First-principles data

Ag2 Ge1 Te4 Zn1 [Pc], temperature: 300 | Boltzmann equation in r²SCAN+rVV10 | Tr(κ_L)/3 at room temperature from DFT (r2SCAN) and the Boltzmann transport equation: 0.90 W/m-K | lowest directional κ_L at room temperature (r2SCAN, phonon BTE): 0.85 W/m-K | ratio of κ_L in the most conductive direction to that in the least conductive at room temperature (Boltzmann transport, r²SCAN): 1.14 | r2SCAN BTE mode-averaged phonon linewidth normalized by frequency at room temperature: 4.22 % | wave-like tunneling fraction of the lattice thermal conductivity at room temperature from the Boltzmann transport equation with r2SCAN: 11.64 %
CeTa3S6 [P6322], temperature: 300 | Boltzmann equation in r²SCAN (remark: without scattering by spins) | Tr(κ_L)/3 at room temperature from DFT (r2SCAN) and the Boltzmann transport equation: 10.97 W/m-K | lowest directional κ_L at room temperature (r2SCAN): 4.31 W/m-K | ratio of the largest to the smallest principal lattice thermal conductivity at room temperature calculated with r2SCAN: 3.3
Ir1 Rh3 S6 [P-1], temperature: 300 | Boltzmann equation in r²SCAN+rVV10 | Tr(κ_L)/3 at room temperature from DFT (r2SCAN) and the Boltzmann transport equation: 21.18 W/m-K | lowest directional κ_L at room temperature (r2SCAN, phonon BTE): 17.47 W/m-K | ratio of κ_L in the most conductive direction to that in the least conductive at room temperature (Boltzmann transport, r²SCAN): 1.41 | r2SCAN BTE mode-averaged phonon linewidth normalized by frequency at room temperature: 0.36 % | wave-like tunneling fraction of the lattice thermal conductivity at room temperature from the Boltzmann transport equation with r2SCAN: 0.69 %
Cu2 Gd1 O4 Y1 [P-3m1], temperature: 300 | Boltzmann equation in r²SCAN (remark: without scattering by spins) | Tr(κ_L)/3 at room temperature from DFT (r2SCAN) and the Boltzmann transport equation: 15.01 W/m-K | lowest directional κ_L at room temperature (r2SCAN): 14.5 W/m-K | ratio of κ_L in the most conductive direction to that in the least conductive at room temperature (Boltzmann transport, r²SCAN): 1.11
In17 Mg4 N30 Sn4 Y5 [P3], temperature: 300, grain: 50 | Boltzmann equation in r²SCAN | Tr(κ_L)/3 at room temperature from DFT (r2SCAN) and the Boltzmann transport equation: 14.57 W/m-K | lowest directional κ_L at room temperature (r2SCAN, phonon BTE): 11.28 W/m-K | ratio of κ_L in the most conductive direction to that in the least conductive at room temperature (Boltzmann transport, r²SCAN): 1.44 | r2SCAN BTE mode-averaged phonon linewidth normalized by frequency at room temperature: 0.50 % | wave-like tunneling fraction of the lattice thermal conductivity at room temperature from the Boltzmann transport equation with r2SCAN: 2.00 % | isotropically averaged lattice contribution to the thermal conductivity for a crystallite size of 50 nm at room temperature (DFT, r2SCAN): 4.6 W/m-K
Bi1 Mg3 Sb5 [I212121], temperature: 300 | Boltzmann equation in r²SCAN+rVV10 | Tr(κ_L)/3 at room temperature from DFT (r2SCAN) and the Boltzmann transport equation: 1.90 W/m-K | lowest directional κ_L at room temperature (r2SCAN, phonon BTE): 1.73 W/m-K | ratio of κ_L in the most conductive direction to that in the least conductive at room temperature (Boltzmann transport, r²SCAN): 1.23 | r2SCAN BTE mode-averaged phonon linewidth normalized by frequency at room temperature: 1.31 % | wave-like tunneling fraction of the lattice thermal conductivity at room temperature from the Boltzmann transport equation with r2SCAN: 4.31 %
Cd2 Mg6 S7 Se1 [P3m1], temperature: 300 | Boltzmann equation in r²SCAN | Tr(κ_L)/3 at room temperature from DFT (r2SCAN) and the Boltzmann transport equation: 10.36 W/m-K | lowest directional κ_L at room temperature (r2SCAN): 2.49 W/m-K | ratio of the largest to the smallest principal lattice thermal conductivity at room temperature calculated with r2SCAN: 5.7 | mean relative phonon linewidth at room temperature (r2SCAN): 1.0 % | wave-like tunneling fraction of the lattice thermal conductivity at room temperature from the Boltzmann transport equation with r2SCAN: 1.60 %
Ge12 In3 K3 Si8 [Pm-3n], temperature: 300 | Boltzmann equation in r²SCAN | Tr(κ_L)/3 at room temperature from DFT (r2SCAN) and the Boltzmann transport equation: 4.37 W/m-K | lowest directional κ_L at room temperature (r2SCAN, phonon BTE): 4.37 W/m-K | ratio of κ_L in the most conductive direction to that in the least conductive at room temperature (Boltzmann transport, r²SCAN): 1.00 | mean relative phonon linewidth at room temperature (r2SCAN): 1.1 % | wave-like tunneling fraction of the lattice thermal conductivity at room temperature from the Boltzmann transport equation with r2SCAN: 4.84 %
Al3 O7 V1 [R3m], temperature: 300 | Boltzmann equation in r²SCAN | Tr(κ_L)/3 at room temperature from DFT (r2SCAN) and the Boltzmann transport equation: 8.51 W/m-K | lowest directional κ_L at room temperature (r2SCAN): 7.30 W/m-K | ratio of κ_L in the most conductive direction to that in the least conductive at room temperature (Boltzmann transport, r²SCAN): 1.25 | r2SCAN BTE mode-averaged phonon linewidth normalized by frequency at room temperature: 2.17 % | wave-like tunneling fraction of the lattice thermal conductivity at room temperature from the Boltzmann transport equation with r2SCAN: 6.44 %
zinc-blende GaN, temperature: 300, grain: 20 | Boltzmann equation in r²SCAN | Tr(κ_L)/3 at room temperature from DFT (r2SCAN) and the Boltzmann transport equation: 223.97 W/m-K | lowest directional κ_L at room temperature (r2SCAN, phonon BTE): 223.97 W/m-K | ratio of κ_L in the most conductive direction to that in the least conductive at room temperature (Boltzmann transport, r²SCAN): 1.00 | r2SCAN BTE mode-averaged phonon linewidth normalized by frequency at room temperature: 0.16 % | wave-like tunneling fraction of the lattice thermal conductivity at room temperature from the Boltzmann transport equation with r2SCAN: 0.55 % | isotropically averaged lattice contribution to the thermal conductivity for a crystallite size of 20 nm at room temperature (DFT, r2SCAN): 22.5 W/m-K; vs experiment: GaN (phase not stated): thermal conductivity = 2.1 W/(cm K) (298 K, high-quality single crystal)
HfOS [P213], temperature: 300 | Boltzmann equation in r²SCAN | Tr(κ_L)/3 at room temperature from DFT (r2SCAN) and the Boltzmann transport equation: 9.09 W/m-K | lowest directional κ_L at room temperature (r2SCAN): 9.10 W/m-K | ratio of κ_L in the most conductive direction to that in the least conductive at room temperature (Boltzmann transport, r²SCAN): 1.00 | r2SCAN BTE mode-averaged phonon linewidth normalized by frequency at room temperature: 0.76 % | wave-like tunneling fraction of the lattice thermal conductivity at room temperature from the Boltzmann transport equation with r2SCAN: 1.29 %
Ta2SiTe4 [P-1], temperature: 300 | Boltzmann equation in r²SCAN+rVV10 | Tr(κ_L)/3 at room temperature from DFT (r2SCAN) and the Boltzmann transport equation: 13.36 W/m-K | κ_lat along the lowest-conductivity axis (T = 300 K, r2SCAN+rVV10): 1.57 W/m-K | ratio of κ_L in the most conductive direction to that in the least conductive at room temperature (Boltzmann transport, r²SCAN): 12.67 | r2SCAN+vdW average phonon linewidth-to-frequency ratio at room temperature: 0.5 % | wave-like tunneling fraction of the lattice thermal conductivity at room temperature from the Boltzmann transport equation with r2SCAN: 0.58 %